First-principles data

| formula | symmetry | case | theory | result |
|---|---|---|---|---|
| CuZn2AlS4 | I-42m | temperature: 300, bands: hse06, carriers: holes, doping: 19 | phonons at Γ and the response to a field (r2SCAN) | static dielectric constant used in AMSET 8.3; effective polar phonon energy 42 meV |
| Al4P2S3 | Cmc2_1 | - | hybrid DFT (HSE06) | calculated direct gap E_g^dir 3.91 eV; density 2.26 g/cm3; formation energy ΔE_cp relative to the most competing phases 14 meV/atom |